Computed values

crystal; case; functional; remark; result
clean Si(001)-2x1; reaction PH3(g) → PH2* + H* (dissociative adsorption) at neighbouring atoms of two dimers in one row (bare Ge and bare Ge), A = 2.36 nm² per surface cell; r2SCAN+rVV10; "this method missed its lab check on barriers; a higher saddle may lie on the way; the adsorbed state is at another site; the path was followed in a higher electronic state"; activation energy from the adsorbed state 1.05 eV
Si(111), with one H on each top Si atom; "etch step Cl2(g) → Cl (on a further Si) + Cl (on a further Si), with the surface's Si-Si and Si-Si parted (the first reaction of Cl2 near the Si-Si back bond of (*Si)SiCl3; once the site has reacted with 2 HCl), 1.15 nm² cell"; r2SCAN+rVV10; "this method missed its lab check on barriers; another bond may react more easily"; "activation energy from the adsorbed state 0.74 eV; apparent activation barrier relative to the separated reactants 0.49 eV; reverse reaction barrier 1.33 eV; effective activation energy Ea,eff (largest uphill climb from any state to a later one) 0.74 eV"
β-Si3N4(0001) with 6.0 OH and 6.0 NH per nm²; reaction O-H* + HfCpCl3 → O-HfCl3* + CpH (HfCpCl3 = trichloro(cyclopentadienyl)hafnium), 1.50 nm² cell; r2SCAN+rVV10; "this method missed its lab check on barriers; includes a surface proton's move; the slab has a lower form"; activation barrier from the adsorbed state 1.71 eV
amorphous SiO2 with a surface OH concentration of 4.1 per nm²; "reaction O-H* + O-WCl4* → (O)2WCl3* + HCl (later ligand exchange; following O-H* + WCl5 → O-WCl4* + HCl; the grafted W is bonded to one O and one OH of the surface), A = 1.45 nm² per surface cell"; rev-vdW-DF2//r2SCAN+rVV10; "r2SCAN+rVV10 missed its lab check on barriers; a higher saddle may lie on the way; a lower path may exist; one patch of a glass that a learned potential made"; "energy barrier 0.64 eV; reverse activation barrier measured from the adsorbed final state 0.04 eV; overall reaction barrier, maximum energy rise from any state to a subsequent state, including product desorption 0.98 eV"